ωB97M-V/SMD//B3LYP-D4 with no outer waters run on [Ge(C6H5O3)(OH)4]- in aqueous media, octahedral, singlet, ligand bound by 1 carbonyl O and 1 phenolic O; ligand, in any protonation state: maltolate finished: HOMO level = -8.396 eV, LUMO energy (may be a diffuse state) = 0.539 eV, Gibbs energy of solvation in a continuum solvent = -353.5 kJ mol⁻¹, μ about the COM = 19.28 D
ωB97M-V/SMD//B3LYP-D4 with no outer waters run on [Ru(C6H5N3)2(H2O)4]³⁺ in aqueous solution, octahedral, doublet, ligand bound by 2 ring N, protonated at ring N ×2; ligand, in any protonation state: benzotriazole finished: HOMO level = -9.474 eV, LUMO energy (may be a diffuse state) = -2.354 eV, Gibbs energy of solvation in a continuum solvent = -1553.2 kJ mol⁻¹, μ about the COM = 12.97 D
ωB97M-V/SMD//B3LYP-D4 with no outer waters run on aqueous-phase [Sn(C2H9N2)(OH)(H2O)3]2+, roughly square pyramidal, singlet, ligand bound by 1 amine N, protonated at amine N; ligand, in any protonation state: ethylenediamine finished: HOMO level = -9.332 eV, LUMO energy (may be a diffuse state) = 0.607 eV, Gibbs energy of solvation in a continuum solvent = -819.9 kJ mol⁻¹, μ about the COM = 9.20 D
ωB97M-V/SMD//B3LYP-D4 with no outer waters run on [Cu(C5H10NO2S)(H2O)3]⁺(aq), octahedral, doublet, ligand bound by 1 amine N, 1 carboxyl O and 1 thioether S; ligand, in any protonation state: L-methioninate finished: HOMO level = -8.793 eV, LUMO energy (may be a diffuse state) = -0.616 eV, Gibbs energy of solvation in a continuum solvent = -385.8 kJ mol⁻¹, μ about the COM = 18.69 D